Relaxed structures from a DFT study of N on C's site near the interface of SiO2 on the polar faces of 4H-SiC

They can include metastable forms and reference structures, such as a clean host or a free molecule. Learned potentials proposed many of the starting structures, and made any amorphous part.

A periodic cell (C90H8NO63Si120, charge +2, net moment 1 μB), relaxed in r2SCAN:
282
Lattice="11.0972 0 0 -0.4268 11.089 0 -0.8096 0.6209 25.9901" pbc="T T T"
C 4.056 4.634 0.498
C 4.931 1.634 0.639
C 3.173 7.627 0.616
C 10.853 0.112 0.75
C 7.963 1.042 0.718
C 1.885 2.384 0.75
C 0.962 5.291 0.702
C 6.164 6.861 0.691
C 8.281 9.028 0.69
C 2.319 10.563 0.746
C 10.011 3.046 0.77
C 7.028 3.887 0.767
C 9.193 6.055 0.786
C 0.19 8.291 0.791
C 5.305 9.816 0.772
Si 3.624 2.9 1.227
Si 2.757 5.865 1.165
Si 6.588 2.174 1.341
Si 5.734 5.132 1.288
Si 7.849 7.337 1.348
Si 4.878 8.089 1.325
Si 1.902 8.827 1.335
Si 7.03 10.325 1.26
Si 1.458 0.662 1.37
Si 0.596 3.572 1.379
Si 8.733 4.309 1.381
Si -0.223 6.605 1.437
Si 9.982 9.507 1.369
Si 4.032 11.046 1.353
Si 9.632 1.363 1.487
C 2.749 5.843 3.119
C 6.597 2.148 3.228
C 3.621 2.897 3.157
C 5.729 5.11 3.189
C 7.881 7.316 3.226
C 4.881 8.071 3.209
C 1.908 8.806 3.225
C 7.038 10.311 3.183
C 4.037 11.035 3.235
C 1.47 0.669 3.252
C 9.604 1.387 3.323
C 0.619 3.609 3.255
C 8.736 4.356 3.253
C -0.22 6.571 3.28
C 10.004 9.521 3.251
Si 5.309 3.387 3.839
Si 2.341 4.126 3.817
Si 4.449 6.342 3.821
Si 6.59 8.574 3.833
Si 6.171 0.429 3.858
Si 3.185 1.179 3.852
Si 0.211 1.895 3.917
Si 8.298 2.632 3.886
Si 10.444 4.843 3.888
Si 7.437 5.593 3.852
Si 1.502 7.078 3.851
Si 9.582 7.811 3.889
Si 3.608 9.309 3.862
Si 0.621 10.03 3.877
Si 8.727 10.753 3.895
C 5.316 3.38 5.74
C 2.345 4.125 5.731
C 7.444 5.596 5.743
C 4.455 6.343 5.726
C 1.495 7.074 5.746
C 6.593 8.565 5.733
C 6.173 0.417 5.752
C 3.187 1.172 5.757
C 0.203 1.897 5.792
C 8.299 2.632 5.768
C 10.444 4.85 5.766
C 9.587 7.808 5.769
C 3.61 9.304 5.758
C 0.624 10.03 5.773
C 8.726 10.755 5.777
Si 1.485 0.668 6.404
Si 9.582 1.396 6.387
Si 6.589 2.138 6.378
Si 3.616 2.892 6.385
Si 0.642 3.628 6.381
Si 8.73 4.361 6.374
Si 5.732 5.11 6.362
Si 2.765 5.842 6.382
Si -0.214 6.578 6.374
Si 7.868 7.326 6.365
Si 4.887 8.066 6.372
Si 1.91 8.799 6.391
Si 10.014 9.532 6.401
Si 7.018 10.277 6.396
Si 4.04 11.026 6.388
C 5.729 5.114 8.247
C 7.864 7.335 8.242
C 1.483 0.672 8.297
C 9.58 1.394 8.261
C 6.584 2.129 8.265
C 3.617 2.887 8.289
C 0.647 3.631 8.261
C 8.733 4.36 8.252
C 2.762 5.844 8.282
C -0.21 6.584 8.251
C 4.889 8.067 8.271
C 1.91 8.8 8.285
C 10.013 9.537 8.286
C 7.016 10.282 8.293
C 4.038 11.023 8.29
Si 6.996 3.861 8.844
Si 9.165 6.116 8.835
Si 7.879 0.921 8.921
Si 4.886 1.654 8.939
Si 1.912 2.405 8.927
Si 10.042 3.109 8.857
Si 4.037 4.611 8.922
Si 1.055 5.349 8.916
Si 6.167 6.833 8.894
Si 3.191 7.566 8.92
Si 0.2 8.303 8.908
Si 8.299 9.047 8.909
Si 5.311 9.787 8.923
Si 2.336 10.525 8.917
Si -0.662 11.268 8.912
C 10.053 3.099 10.72
C 6.986 3.852 10.698
C 9.163 6.123 10.686
C 7.883 0.926 10.835
C 1.91 2.412 10.836
C 4.04 4.61 10.833
C 1.054 5.346 10.827
C 6.167 6.835 10.795
C 3.195 7.569 10.83
C 0.196 8.3 10.801
C 8.295 9.049 10.807
C 5.308 9.791 10.847
C 2.336 10.528 10.822
C -0.664 11.276 10.806
C 4.884 1.65 10.888
Si 8.735 4.358 11.118
Si 1.471 0.681 11.411
Si 5.772 5.096 11.402
Si -0.257 6.564 11.41
Si 7.883 7.302 11.403
Si 1.898 8.797 11.425
Si 10.013 9.546 11.408
Si 7.027 10.286 11.449
Si 4.026 11.004 11.449
Si 9.594 1.431 11.465
Si 6.615 2.171 11.459
Si 3.6 2.907 11.506
Si 0.605 3.627 11.466
Si 2.764 5.843 11.466
Si 4.901 8.059 11.47
C 8.738 4.338 12.843
C 1.497 0.667 13.268
C 5.816 5.087 13.283
C -0.284 6.54 13.313
C 7.899 7.275 13.301
C 1.887 8.813 13.304
C 10.01 9.562 13.277
C 7.001 10.286 13.342
C 9.596 1.453 13.449
C 6.611 2.174 13.397
C 0.57 3.627 13.418
C 2.787 5.857 13.374
C 4.918 8.076 13.419
N 4.023 10.994 13.39
C 3.596 2.904 13.475
Si 7.638 5.441 13.822
Si 8.366 2.882 13.91
Si 10.198 4.795 13.872
Si 4.553 6.301 13.945
Si 1.421 7.071 13.916
Si 9.594 7.818 13.871
Si 0.607 10.045 13.904
Si 6.187 0.44 13.979
Si 3.156 1.15 13.966
Si 0.242 1.879 14.01
Si 5.352 3.424 13.988
Si 6.666 8.526 13.991
Si 8.729 10.785 13.954
Si 2.243 4.195 14.066
Si 3.546 9.18 14.058
C 8.722 4.41 15.172
H 1.262 7.168 15.36
O 9.537 7.957 15.498
O 0.655 10.207 15.546
O 5.951 0.417 15.567
O 3.002 0.935 15.575
O 5.509 3.635 15.614
O 4.797 6.176 15.568
O 6.987 8.571 15.616
O 8.723 10.527 15.58
O 0.489 1.673 15.661
O 1.986 4.481 15.675
O 3.337 8.973 15.664
Si 1.551 0.527 16.238
Si 8.487 9.015 16.161
H 8.703 4.451 16.258
Si 5.184 4.927 16.547
Si 6.19 0.734 17.142
H 10.422 1.808 17.127
Si 2.389 5.138 17.117
O 2.435 6.756 17.082
Si 3.079 8.246 17.134
O 7.435 1.754 17.269
O 3.871 4.577 17.418
O 6.27 5.298 17.672
O 8.755 8.967 17.724
O 4.866 1.446 17.752
O 4.543 8.163 17.786
O 6.065 10.387 17.834
O 1.246 11.511 17.833
O 9.995 1.521 17.943
O 2.09 9.113 18.068
O 1.49 4.588 18.34
Si 8.577 2.141 18.362
O 8.689 3.763 18.494
Si 5.577 9.058 18.637
O 8.938 6.472 18.68
Si 8.391 7.976 18.949
Si 1.475 10.327 18.954
O 6.778 8.064 19.052
Si 4.549 2.214 19.154
O 2.988 2.604 19.274
Si 5.881 5.038 19.272
O 5.493 3.477 19.401
Si 8.694 5.066 19.466
O 0.05 10.021 19.634
Si 1.876 3.699 19.66
O 8.124 1.437 19.75
H 4.825 5.924 19.752
O 4.845 9.56 19.969
O 7.231 5.226 20.144
O 0.526 2.981 20.197
O 2.494 10.663 20.184
O 4.958 1.162 20.301
O 9.056 8.564 20.285
O 9.805 4.859 20.613
Si 4.05 10.761 20.675
Si 10.083 9.694 20.808
O 2.426 4.645 20.886
Si 8.647 1.162 21.252
Si -0.528 3.593 21.279
O 9.232 10.982 21.29
O 9.499 2.472 21.706
O 1.052 6.704 21.749
O -0.224 9.046 22.07
O 7.339 0.927 22.201
Si 1.635 5.246 22.171
O 4.512 10.654 22.225
O 0.385 4.224 22.491
Si 0.198 7.654 22.741
Si 5.617 11.514 23.056
O 9.963 6.812 23.19
O 2.51 5.504 23.516
O 5.219 1.557 23.836
O 1.141 7.926 24.041
O 8.824 4.466 24.094
O 4.122 3.703 24.222
O 9.761 2.032 24.305
O 5.078 5.99 24.306
O 3.943 8.189 24.263
O 6.695 8.232 24.281
O 2.398 10.125 24.33
O 8.714 10.37 24.326
O 6.159 10.643 24.299
O 0.002 11.237 24.323
O 2.614 1.597 24.363
Si 9.586 5.88 24.438
Si 3.675 5.176 24.591
Si 4.074 2.205 24.737
Si 2.445 8.567 24.747
Si 5.324 7.513 24.805
Si 7.32 9.669 24.819
Si 1.502 11.325 24.888
Si 9.634 11.625 24.868
Si 8.794 3.12 25.029
O 7.441 2.138 25.321
O -0.105 5.701 25.285
O 8.565 6.771 25.357
H 0.993 3.018 25.644
H 6.249 4.493 25.662
H -0.639 8.862 25.686
H 4.464 10.448 25.669

A periodic cell (C90H8NO63Si120, charge +1), relaxed in HSE06:
282
Lattice="11.0972 0 0 -0.4268 11.089 0 -0.8096 0.6209 25.9901" pbc="T T T"
C 4.058 4.631 0.516
C 3.166 7.623 0.64
C 7.963 1.045 0.746
C 4.935 1.631 0.661
C 0.968 5.298 0.735
C 6.154 6.861 0.716
C 8.272 9.03 0.715
C 10.85 0.113 0.781
C 1.886 2.379 0.776
C 10.013 3.049 0.806
C 7.031 3.889 0.793
C 9.183 6.066 0.818
C 0.182 8.288 0.82
C 5.305 9.815 0.795
C 2.317 10.559 0.775
Si 3.628 2.895 1.243
Si 2.75 5.849 1.18
Si 5.734 5.127 1.303
Si 4.874 8.084 1.341
Si 7.034 10.325 1.282
Si 1.458 0.66 1.393
Si 6.596 2.174 1.363
Si 0.606 3.577 1.397
Si 8.736 4.318 1.401
Si -0.227 6.583 1.447
Si 7.852 7.32 1.358
Si 1.894 8.817 1.354
Si 9.98 9.499 1.387
Si 4.034 11.041 1.372
Si 9.633 1.363 1.511
C 2.75 5.84 3.135
C 6.594 2.149 3.25
C 3.621 2.896 3.173
C 5.727 5.109 3.206
C 7.875 7.317 3.243
C 4.877 8.07 3.227
C 1.905 8.803 3.244
C 7.034 10.311 3.203
C 1.468 0.665 3.274
C 9.602 1.386 3.347
C 0.619 3.606 3.276
C 8.735 4.355 3.275
C -0.221 6.569 3.302
C 9.999 9.519 3.271
C 4.035 11.034 3.253
Si 5.309 3.385 3.848
Si 2.342 4.123 3.826
Si 4.448 6.339 3.827
Si 6.591 8.57 3.839
Si 6.171 0.427 3.866
Si 3.185 1.177 3.861
Si 0.211 1.893 3.928
Si 8.298 2.631 3.896
Si 10.445 4.842 3.898
Si 7.437 5.593 3.858
Si 1.498 7.069 3.856
Si 9.581 7.802 3.893
Si 3.606 9.305 3.87
Si 0.618 10.023 3.885
Si 8.725 10.748 3.905
C 2.345 4.123 5.741
C 4.454 6.342 5.735
C 6.59 8.563 5.742
C 6.17 0.415 5.762
C 3.185 1.171 5.768
C 0.202 1.894 5.804
C 8.297 2.629 5.779
C 5.313 3.379 5.752
C 10.444 4.847 5.778
C 7.442 5.594 5.753
C 1.495 7.071 5.755
C 9.585 7.804 5.777
C 3.608 9.302 5.768
C 0.622 10.026 5.783
C 8.724 10.751 5.788
Si 1.483 0.665 6.404
Si 9.579 1.393 6.386
Si 6.586 2.136 6.378
Si 3.614 2.89 6.386
Si 0.642 3.626 6.38
Si 8.728 4.359 6.373
Si 5.73 5.11 6.36
Si 2.764 5.841 6.382
Si -0.215 6.576 6.371
Si 7.864 7.325 6.362
Si 4.885 8.065 6.37
Si 1.908 8.796 6.389
Si 10.01 9.528 6.399
Si 7.015 10.275 6.396
Si 4.038 11.024 6.388
C 5.727 5.111 8.249
C 7.862 7.332 8.242
C 1.482 0.668 8.301
C 9.578 1.389 8.262
C 6.582 2.125 8.268
C 3.616 2.883 8.293
C 0.647 3.627 8.262
C 8.732 4.356 8.256
C 2.761 5.84 8.285
C -0.21 6.581 8.251
C 4.887 8.064 8.273
C 1.909 8.796 8.287
C 10.012 9.534 8.288
C 7.014 10.279 8.296
C 4.036 11.02 8.293
Si 10.042 3.105 8.847
Si 6.993 3.858 8.834
Si 9.164 6.114 8.824
Si 7.878 0.918 8.914
Si 4.885 1.651 8.934
Si 1.911 2.401 8.921
Si 4.035 4.607 8.915
Si 1.054 5.345 8.909
Si 6.166 6.83 8.886
Si 3.19 7.563 8.913
Si 0.198 8.299 8.899
Si 8.297 9.044 8.901
Si 5.309 9.784 8.917
Si 2.335 10.521 8.911
Si -0.664 11.264 8.905
C 10.055 3.092 10.711
C 6.983 3.847 10.689
C 9.163 6.12 10.675
C 7.882 0.923 10.83
C 1.91 2.408 10.831
C 4.04 4.606 10.827
C 1.053 5.341 10.821
C 6.165 6.831 10.788
C 3.194 7.564 10.824
C 0.195 8.295 10.795
C 8.293 9.044 10.801
C 5.307 9.786 10.843
C 2.335 10.523 10.818
C -0.666 11.272 10.8
C 4.882 1.646 10.886
Si 8.735 4.353 11.091
Si 1.47 0.677 11.396
Si 6.615 2.167 11.446
Si 5.772 5.092 11.386
Si -0.257 6.558 11.394
Si 7.883 7.297 11.386
Si 1.898 8.792 11.411
Si 10.012 9.541 11.391
Si 7.026 10.282 11.435
Si 4.025 11 11.44
Si 9.593 1.426 11.453
Si 3.599 2.902 11.495
Si 0.604 3.621 11.453
Si 2.764 5.838 11.451
Si 4.9 8.054 11.457
C 8.738 4.332 12.816
C 1.495 0.662 13.254
C 5.818 5.084 13.267
C -0.283 6.531 13.296
C 7.899 7.266 13.282
C 1.886 8.807 13.29
C 10.008 9.555 13.261
C 6.999 10.281 13.329
C 9.593 1.447 13.436
C 6.612 2.17 13.383
C 0.568 3.621 13.406
C 2.788 5.852 13.359
C 4.918 8.072 13.406
N 4.022 10.987 13.385
C 3.595 2.899 13.464
Si 10.195 4.788 13.845
Si 7.641 5.433 13.794
Si 9.594 7.81 13.847
Si 8.366 2.878 13.882
Si 4.555 6.296 13.925
Si 1.421 7.063 13.895
Si 0.606 10.039 13.883
Si 8.728 10.775 13.934
Si 6.185 0.437 13.965
Si 3.153 1.143 13.951
Si 0.24 1.872 13.994
Si 5.353 3.422 13.968
Si 2.242 4.191 14.048
Si 6.669 8.519 13.967
Si 3.545 9.176 14.042
C 8.722 4.404 15.136
H 1.263 7.157 15.34
O 4.801 6.17 15.547
O 9.54 7.943 15.473
O 0.653 10.2 15.524
O 5.963 0.424 15.556
O 2.994 0.928 15.558
O 0.485 1.661 15.645
O 5.51 3.636 15.592
O 6.992 8.558 15.59
O 3.336 8.967 15.649
O 8.725 10.508 15.558
O 1.985 4.481 15.657
Si 8.489 8.997 16.132
Si 1.545 0.516 16.217
H 8.706 4.444 16.221
Si 5.183 4.923 16.524
Si 6.188 0.734 17.132
H 10.412 1.809 17.099
Si 2.391 5.138 17.095
O 2.438 6.755 17.058
Si 3.073 8.246 17.118
O 7.436 1.74 17.281
O 3.871 4.578 17.393
O 4.867 1.454 17.734
O 6.263 5.287 17.655
O 8.752 8.938 17.694
O 4.529 8.176 17.787
O 6.047 10.386 17.823
O 1.241 11.486 17.812
O 9.997 1.534 17.924
O 2.074 9.097 18.052
O 1.501 4.6 18.326
Si 8.582 2.138 18.363
O 8.68 3.76 18.484
Si 5.573 9.062 18.634
O 8.931 6.46 18.686
Si 8.387 7.968 18.934
Si 1.474 10.314 18.943
O 6.776 8.069 19.034
Si 4.54 2.214 19.137
O 2.983 2.613 19.256
Si 5.871 5.031 19.252
O 5.481 3.475 19.388
Si 8.684 5.053 19.467
Si 1.879 3.713 19.65
O 0.06 10.015 19.645
H 4.818 5.922 19.729
O 8.153 1.436 19.754
O 4.859 9.562 19.974
O 7.216 5.217 20.128
O 0.529 2.996 20.173
O 2.507 10.648 20.158
O 4.947 1.16 20.277
O 9.057 8.565 20.257
O 9.785 4.831 20.615
Si 4.055 10.762 20.671
Si 10.087 9.674 20.811
O 2.431 4.652 20.873
Si 8.66 1.149 21.26
Si -0.518 3.582 21.276
O 9.229 10.958 21.288
O 9.534 2.443 21.707
O 1.053 6.688 21.766
O -0.235 9.007 22.065
O 7.341 0.929 22.191
Si 1.649 5.235 22.177
O 4.52 10.674 22.216
O 0.405 4.204 22.472
Si 0.198 7.629 22.767
Si 5.624 11.524 23.064
O 9.975 6.788 23.225
O 2.527 5.477 23.514
O 5.221 1.563 23.838
O 1.15 7.919 24.048
O 8.832 4.461 24.131
O 4.13 3.698 24.248
O 9.751 2.031 24.335
O 5.069 5.996 24.326
O 3.934 8.189 24.289
O 6.675 8.246 24.307
O 6.169 10.652 24.296
O 2.627 1.585 24.388
O 2.378 10.119 24.354
O 8.713 10.376 24.361
O -0.001 11.254 24.355
Si 9.591 5.876 24.495
Si 3.678 5.17 24.617
Si 4.083 2.201 24.763
Si 5.314 7.516 24.838
Si 2.438 8.565 24.779
Si 7.315 9.674 24.849
Si 1.498 11.325 24.922
Si 9.63 11.63 24.907
Si 8.795 3.121 25.07
O -0.098 5.666 25.315
O 7.444 2.143 25.362
O 8.556 6.764 25.378
H 0.995 3.008 25.672
H 6.251 4.497 25.689
H -0.647 8.864 25.715
H 4.466 10.447 25.692

A periodic cell (C90H8NO63Si120, charge -1), relaxed in HSE06:
282
Lattice="11.0972 0 0 -0.4268 11.089 0 -0.8096 0.6209 25.9901" pbc="T T T"
C 4.057 4.655 0.498
C 3.164 7.65 0.624
C 7.964 1.071 0.737
C 4.937 1.653 0.65
C 0.969 5.324 0.726
C 6.153 6.887 0.702
C 8.273 9.055 0.709
C 10.851 0.137 0.777
C 1.886 2.406 0.766
C 10.012 3.077 0.798
C 7.032 3.916 0.78
C 9.185 6.094 0.807
C 0.183 8.316 0.809
C 5.304 9.842 0.787
C 2.317 10.587 0.766
Si 3.628 2.92 1.236
Si 2.751 5.876 1.173
Si 5.734 5.154 1.293
Si 4.874 8.111 1.334
Si 1.895 8.845 1.349
Si 7.034 10.352 1.279
Si 1.459 0.688 1.391
Si 6.598 2.201 1.357
Si 0.607 3.604 1.393
Si 8.737 4.347 1.395
Si -0.225 6.611 1.442
Si 7.853 7.346 1.353
Si 9.982 9.524 1.387
Si 4.035 11.068 1.37
Si 9.633 1.39 1.507
C 2.754 5.873 3.12
C 6.598 2.181 3.237
C 3.624 2.927 3.159
C 5.729 5.141 3.191
C 7.878 7.348 3.232
C 4.88 8.101 3.214
C 1.909 8.834 3.233
C 7.038 10.342 3.192
C 4.039 11.065 3.243
C 1.473 0.696 3.264
C 9.607 1.416 3.335
C 0.622 3.637 3.264
C 8.739 4.388 3.262
C -0.217 6.601 3.29
C 10.003 9.549 3.263
Si 5.314 3.418 3.842
Si 2.345 4.157 3.82
Si 4.451 6.372 3.824
Si 6.594 8.601 3.837
Si 6.175 0.458 3.864
Si 3.19 1.208 3.86
Si 0.216 1.924 3.926
Si 8.305 2.664 3.889
Si 10.45 4.874 3.894
Si 7.44 5.625 3.855
Si 1.502 7.102 3.854
Si 9.585 7.833 3.892
Si 3.611 9.336 3.869
Si 0.623 10.054 3.886
Si 8.729 10.779 3.904
C 6.178 0.45 5.749
C 5.321 3.416 5.734
C 2.35 4.163 5.723
C 7.449 5.629 5.74
C 4.46 6.378 5.723
C 1.502 7.108 5.744
C 6.595 8.598 5.732
C 3.192 1.207 5.755
C 0.211 1.929 5.793
C 8.309 2.666 5.76
C 10.452 4.884 5.766
C 9.591 7.839 5.768
C 3.615 9.337 5.757
C 0.63 10.061 5.774
C 8.731 10.785 5.778
Si 1.493 0.7 6.407
Si 9.588 1.428 6.385
Si 6.599 2.174 6.367
Si 3.618 2.932 6.377
Si 0.649 3.663 6.38
Si 8.737 4.396 6.37
Si 5.736 5.147 6.359
Si 2.77 5.88 6.385
Si -0.206 6.613 6.374
Si 7.87 7.362 6.364
Si 4.891 8.101 6.378
Si 1.917 8.832 6.398
Si 10.019 9.563 6.404
Si 7.021 10.31 6.399
Si 4.045 11.059 6.392
C 9.59 1.426 8.249
C 6.603 2.171 8.234
C 0.657 3.665 8.249
C 8.745 4.397 8.237
C 5.736 5.155 8.234
C -0.198 6.622 8.243
C 7.869 7.372 8.231
C 1.495 0.704 8.29
C 3.62 2.934 8.259
C 2.769 5.884 8.275
C 4.894 8.103 8.267
C 1.922 8.835 8.281
C 10.024 9.571 8.28
C 7.022 10.315 8.284
C 4.048 11.063 8.28
Si 10.053 3.142 8.844
Si 7.005 3.903 8.825
Si 9.174 6.156 8.821
Si -0.224 0.213 8.909
Si 7.887 0.955 8.91
Si 4.901 1.712 8.9
Si 1.924 2.438 8.919
Si 4.044 4.652 8.916
Si 1.065 5.383 8.914
Si 6.172 6.873 8.9
Si 3.199 7.605 8.937
Si 0.215 8.341 8.915
Si 8.308 9.083 8.906
Si 5.316 9.821 8.935
Si 2.349 10.557 8.93
C 10.067 3.127 10.698
C 7.002 3.901 10.667
C 9.175 6.164 10.659
C 7.895 0.958 10.811
C 4.909 1.733 10.779
C 1.926 2.443 10.816
C 4.05 4.658 10.813
C 1.063 5.375 10.812
C 6.17 6.88 10.787
C 3.202 7.598 10.835
C 0.218 8.339 10.794
C 8.308 9.083 10.792
C 5.31 9.826 10.84
C 2.359 10.559 10.82
C -0.65 11.309 10.792
Si 8.75 4.398 11.081
Si 1.495 0.704 11.401
Si 9.605 1.458 11.45
Si 6.626 2.216 11.419
Si 5.783 5.14 11.394
Si -0.243 6.601 11.393
Si 7.888 7.335 11.388
Si 10.03 9.575 11.397
Si 7.025 10.312 11.435
Si 4.059 11.11 11.426
Si 3.625 2.947 11.477
Si 0.619 3.652 11.452
Si 2.771 5.879 11.472
Si 4.886 8.095 11.537
Si 1.931 8.822 11.492
C 8.758 4.371 12.8
N 4.135 11.383 13.143
C 1.528 0.681 13.25
C 6.666 2.222 13.34
C 5.832 5.101 13.273
C -0.284 6.55 13.271
C 7.907 7.303 13.275
C 1.888 8.777 13.347
C 10.022 9.592 13.261
C 6.992 10.309 13.319
C 9.609 1.472 13.425
C 3.6 2.961 13.432
C 0.577 3.637 13.397
C 2.78 5.865 13.369
C 4.908 8.04 13.445
Si 10.21 4.822 13.825
Si 7.651 5.466 13.779
Si 9.607 7.836 13.822
Si 6.149 0.496 13.887
Si 3.228 1.173 13.895
Si 8.382 2.914 13.85
Si 5.375 3.429 13.932
Si 4.548 6.305 13.95
Si 1.418 7.071 13.935
Si 0.659 10.039 13.88
Si 8.721 10.796 13.919
Si 0.266 1.878 13.989
Si 2.263 4.203 14.027
Si 6.629 8.54 13.961
Si 3.528 9.166 14.504
C 8.739 4.432 15.113
H 1.102 6.929 15.358
O 5.984 0.534 15.495
O 3.016 1.068 15.527
O 9.556 7.96 15.454
O 0.704 10.222 15.523
O 5.545 3.559 15.572
O 4.76 6.046 15.579
O 7 8.565 15.587
O 8.728 10.525 15.551
O 0.485 1.653 15.651
O 2.003 4.399 15.657
O 3.022 8.094 15.729
Si 8.496 9.007 16.099
Si 1.615 0.539 16.18
H 8.723 4.464 16.198
Si 5.15 4.799 16.526
Si 6.137 0.684 17.079
H 10.412 1.714 17.069
Si 2.346 4.864 17.168
O 7.428 1.626 17.324
Si 2.901 7.9 17.299
O 3.865 4.369 17.419
O 2.257 6.43 17.514
O 4.858 1.447 17.734
O 6.221 5.178 17.676
O 8.767 8.931 17.669
O 5.874 10.293 17.746
O 1.338 11.428 17.782
O 10.014 1.503 17.923
O 4.391 8.022 17.926
O 1.944 8.924 18.12
Si 8.586 2.081 18.346
O 1.445 4.138 18.299
O 8.662 3.712 18.446
Si 5.505 8.959 18.6
O 8.943 6.431 18.684
Si 8.384 7.947 18.883
O 6.77 8.008 18.937
Si 1.483 10.249 18.915
Si 4.584 2.119 19.18
Si 5.869 4.951 19.272
Si 8.692 5.004 19.427
O 3.026 2.42 19.464
O 5.48 3.402 19.488
Si 1.855 3.48 19.72
O 0.057 10.078 19.656
O 8.182 1.418 19.766
H 4.829 5.846 19.77
O 4.94 9.447 20.026
O 7.237 5.161 20.119
O 2.563 10.55 20.115
O 5.069 1.021 20.249
O 9.041 8.57 20.214
O 0.525 2.788 20.328
O 9.822 4.745 20.551
Si 4.099 10.656 20.654
Si 10.073 9.674 20.781
O 2.354 4.568 20.854
Si 8.638 1.121 21.274
Si -0.547 3.514 21.313
O 9.214 10.936 21.318
O 9.46 2.431 21.776
O 1.051 6.66 21.751
O -0.239 8.987 22.026
O 7.31 0.887 22.188
Si 1.615 5.194 22.159
O 4.496 10.614 22.23
O 0.353 4.2 22.499
Si 0.206 7.623 22.737
Si 5.59 11.494 23.053
O 9.978 6.797 23.212
O 2.518 5.438 23.486
O 5.188 1.547 23.812
O 1.166 7.928 24.013
O 8.822 4.487 24.128
O 4.171 3.715 24.248
O 9.761 2.062 24.349
O 5.052 6.029 24.302
O 3.935 8.226 24.278
O 6.676 8.267 24.297
O 2.365 10.146 24.343
O 6.151 10.665 24.311
O -0.007 11.275 24.349
O 2.615 1.62 24.384
O 8.701 10.41 24.356
Si 9.593 5.897 24.487
Si 3.674 5.18 24.598
Si 4.083 2.216 24.755
Si 5.31 7.543 24.827
Si 2.435 8.591 24.765
Si 7.31 9.696 24.849
Si 1.492 11.354 24.918
Si 9.627 11.656 24.909
Si 8.792 3.148 25.069
O 7.439 2.172 25.349
O -0.096 5.692 25.305
O 8.562 6.794 25.366
H 0.992 3.034 25.663
H 6.253 4.523 25.676
H -0.648 8.894 25.705
H 4.465 10.476 25.686
